Computed values

1. Sr2YPaP4 (P2/m): r2SCAN+rVV10 per-atom electron population of the occupied Y(4d) states 1.9, per-atom electron population of the occupied Pa(6d) states 3.0, per-atom electron population of the occupied Pa(5f) states 1.6, Pa 5f-band center vs. VBM (occupied states) -1.04 eV, per-atom electron population of the occupied P(3p) states 4.1, P 3p-band center vs. VBM (occupied states) -1.62 eV
2. La$_{2}$H$_{2}$ICl$_{3}$ (No. 156): r2SCAN+rVV10 per-atom electron population of the occupied La(5d) states 1.8, per-atom electron population of the occupied La(4f) states 0.2, La 4f-band center vs. VBM (occupied states) -1.53 eV, per-atom electron population of the occupied H(1s) states 1.1, H 1s-band center vs. VBM (occupied states) -1.59 eV, per-atom electron population of the occupied I(5p) states 5.2
3. Ba$_{4}$Mn$_{3}$O$_{7}$(BO$_{3}$) (No. 38): r2SCAN+U per-atom electron population of the occupied O(2p) states 5.2, O 2p-band center vs. VBM (occupied states) -2.44 eV
4. Zr$_{4}$BiSb (zirconium bismuth antimonide) (No. 107): r²SCAN per-atom electron population of the occupied Zr(4d) states 3.2, barycentre of the filled part of the Zr 4d band referenced to the Fermi energy -1.75 eV, per-atom electron population of the occupied Bi(6s) states 1.5, barycentre of the filled part of the Bi 6s band referenced to the Fermi energy -11.95 eV, per-atom electron population of the occupied Bi(6p) states 3.6, barycentre of the filled part of the Bi 6p band referenced to the Fermi energy -3.67 eV
5. intermetallic Y$_{3}$Ga$_{2}$Al (No. 62): r²SCAN per-atom electron population of the occupied Al(3p) states 2.2, barycentre of the filled part of the Al 3p band referenced to the Fermi energy -2.67 eV
6. C$_{14}$H$_{12}$N$_{2}$O$_{4}$Pb (No. 2): r2SCAN+rVV10 per-atom electron population of the occupied N(2p) states 4.1, N 2p-band center vs. VBM (occupied states) -5.80 eV, per-atom electron population of the occupied H(1s) states 0.6, H 1s-band center vs. VBM (occupied states) -6.50 eV, per-atom electron population of the occupied Pb(6s) states 1.9, Pb 6s-band center vs. VBM (occupied states) -5.98 eV
7. MgIn2Sn (P4/mmm): r²SCAN per-atom electron population of the occupied Sn(5p) states 2.8, barycentre of the filled part of the Sn 5p band referenced to the Fermi energy -2.96 eV
8. NbWSe4 (P-6m2): r2SCAN+rVV10 per-atom electron population of the occupied Nb(4d) states 4.1, barycentre of the filled part of the Nb 4d band referenced to the Fermi energy -2.91 eV, per-atom electron population of the occupied W(5d) states 5.0, barycentre of the filled part of the W 5d band referenced to the Fermi energy -3.03 eV, per-atom electron population of the occupied Se(4p) states 4.3, barycentre of the filled part of the Se 4p band referenced to the Fermi energy -3.30 eV
9. Ba$_{2}$Ir$_{7}$O$_{18}$ (barium iridium oxide) (No. 2): r²SCAN per-atom electron population of the occupied Ba(5p) states 5.9, barycentre of the filled part of the Ba 5p band referenced to the Fermi energy -11.68 eV, per-atom electron population of the occupied Ir(5d) states 6.6, barycentre of the filled part of the Ir 5d band referenced to the Fermi energy -4.02 eV, per-atom electron population of the occupied O(2p) states 4.9, barycentre of the filled part of the O 2p band referenced to the Fermi energy -4.69 eV
10. PdAuAl2 (P4/mmm): r²SCAN per-atom electron population of the occupied Pd(4d) states 9.4, barycentre of the filled part of the Pd 4d band referenced to the Fermi energy -4.34 eV, per-atom electron population of the occupied Au(5d) states 9.6, barycentre of the filled part of the Au 5d band referenced to the Fermi energy -6.09 eV, per-atom electron population of the occupied Al(3p) states 2.3, barycentre of the filled part of the Al 3p band referenced to the Fermi energy -4.79 eV
11. HfCuGe (Pnma): r²SCAN per-atom electron population of the occupied Ge(4p) states 3.3, barycentre of the filled part of the Ge 4p band referenced to the Fermi energy -3.80 eV
12. C$_{10}$H$_{16}$I$_{2}$N$_{4}$S$_{2}$Zn (No. 2): r2SCAN+rVV10 per-atom electron population of the occupied N(2p) states 3.4, N 2p-band center vs. VBM (occupied states) -5.42 eV, per-atom electron population of the occupied H(1s) states 0.7, H 1s-band center vs. VBM (occupied states) -6.00 eV, per-atom electron population of the occupied Zn(3d) states 10, Zn 3d-band center vs. VBM (occupied states) -5.53 eV
13. Mg$_{2}$ZnWO$_{6}$ (magnesium zinc tungsten oxide) (No. 146): r²SCAN per-atom electron population of the occupied Zn(3d) states 9.9, Zn 3d-band center vs. VBM (occupied states) -4.44 eV, per-atom electron population of the occupied W(5d) states 3.0, W 5d-band center vs. VBM (occupied states) -4.68 eV, per-atom electron population of the occupied O(2p) states 5.1, O 2p-band center vs. VBM (occupied states) -2.61 eV
14. Cs2MgZnF6 (R-3m): r²SCAN per-atom electron population of the occupied Cs(5p) states 5.9, Cs 5p-band center vs. VBM (occupied states) -4.78 eV, per-atom electron population of the occupied Zn(3d) states 10, Zn 3d-band center vs. VBM (occupied states) -2.99 eV, per-atom electron population of the occupied F(2p) states 5.8, F 2p-band center vs. VBM (occupied states) -1.86 eV
15. Y5NiCu4 (P4/mmm): r²SCAN per-atom electron population of the occupied Y(4d) states 2.3, barycentre of the filled part of the Y 4d band referenced to the Fermi energy -2.00 eV, per-atom electron population of the occupied Ni(3d) states 8.9, barycentre of the filled part of the Ni 3d band referenced to the Fermi energy -1.74 eV, per-atom electron population of the occupied Cu(3d) states 9.7, barycentre of the filled part of the Cu 3d band referenced to the Fermi energy -3.17 eV
16. LiSrInAs$_{2}$ (lithium strontium indium arsenide) (No. 12): r2SCAN+rVV10 per-atom electron population of the occupied In(5s) states 1.1, In 5s-band center vs. VBM (occupied states) -6.20 eV, per-atom electron population of the occupied In(5p) states 1.8, per-atom electron population of the occupied As(4s) states 1.6, As 4s-band center vs. VBM (occupied states) -10.30 eV, per-atom electron population of the occupied As(4p) states 4.4
17. intermetallic ScTi$_{2}$Ta (No. 123): r²SCAN per-atom electron population of the occupied Sc(3d) states 1.8, barycentre of the filled part of the Sc 3d band referenced to the Fermi energy -1.02 eV, per-atom electron population of the occupied Ti(3d) states 2.9, barycentre of the filled part of the Ti 3d band referenced to the Fermi energy -1.10 eV, per-atom electron population of the occupied Ta(5d) states 4.3, barycentre of the filled part of the Ta 5d band referenced to the Fermi energy -1.47 eV
18. intermetallic Y$_{2}$Fe$_{7}$ (No. 166): r²SCAN per-atom electron population of the occupied Y(4d) states 2.3, barycentre of the filled part of the Y 4d band referenced to the Fermi energy -1.97 eV, per-atom electron population of the occupied Fe(3d) states 6.8, barycentre of the filled part of the Fe 3d band referenced to the Fermi energy -2.30 eV
19. intermetallic Sc$_{2}$Mg$_{6}$Zr (No. 191): r²SCAN per-atom electron population of the occupied Sc(3d) states 2.1, barycentre of the filled part of the Sc 3d band referenced to the Fermi energy -0.97 eV, per-atom electron population of the occupied Zr(4d) states 3.6, barycentre of the filled part of the Zr 4d band referenced to the Fermi energy -1.20 eV
20. Pt2AuTe3 (P-3m1): r²SCAN per-atom electron population of the occupied Pt(5d) states 9.0, barycentre of the filled part of the Pt 5d band referenced to the Fermi energy -3.30 eV, per-atom electron population of the occupied Au(5d) states 9.7, barycentre of the filled part of the Au 5d band referenced to the Fermi energy -3.44 eV, per-atom electron population of the occupied Te(5s) states 1.9, barycentre of the filled part of the Te 5s band referenced to the Fermi energy -11.53 eV
21. intermetallic LiSc$_{2}$Ir (No. 225): r²SCAN per-atom electron population of the occupied Sc(3d) states 1.9, barycentre of the filled part of the Sc 3d band referenced to the Fermi energy -1.89 eV, per-atom electron population of the occupied Ir(5d) states 8.2, barycentre of the filled part of the Ir 5d band referenced to the Fermi energy -2.81 eV
22. Bi$_{2}$Sb$_{2}$Po$_{3}$Se$_{3}$ (No. 160): r2SCAN+rVV10 per-atom electron population of the occupied Bi(6s) states 2.0, Bi 6s-band center vs. VBM (occupied states) -10.72 eV, per-atom electron population of the occupied Bi(6p) states 2.5, per-atom electron population of the occupied Sb(5s) states 1.9, Sb 5s-band center vs. VBM (occupied states) -8.70 eV, per-atom electron population of the occupied Sb(5p) states 2.7
23. RbTlThBr$_{6}$ (rubidium thallium thorium bromide) (No. 163): r2SCAN+rVV10 per-atom electron population of the occupied Rb(4p) states 6.0, Rb 4p-band center vs. VBM (occupied states) -9.36 eV, per-atom electron population of the occupied Tl(6s) states 2.0, Tl 6s-band center vs. VBM (occupied states) -3.29 eV, per-atom electron population of the occupied Tl(6p) states 0.7, per-atom electron population of the occupied Th(6d) states 2.1
24. intermetallic Ti$_{2}$VPt (No. 40): r²SCAN per-atom electron population of the occupied Ti(3d) states 3.0, barycentre of the filled part of the Ti 3d band referenced to the Fermi energy -1.55 eV, per-atom electron population of the occupied V(3d) states 3.9, barycentre of the filled part of the V 3d band referenced to the Fermi energy -1.44 eV, per-atom electron population of the occupied Pt(5d) states 8.8, barycentre of the filled part of the Pt 5d band referenced to the Fermi energy -4.31 eV